Computed values

Calculations on alpha-strontium orthophosphate with r²SCAN+U ΔSCF, scaled to measurement yield an estimated energy of the first Ce³⁺ 4f–5d absorption band of 4.33 eV.